Computed values

UBa2O2Cl2F4 (space group C2/m, No. 12) was studied in DFT (r2SCAN), where its volume per atom equals 20 A^3/atom.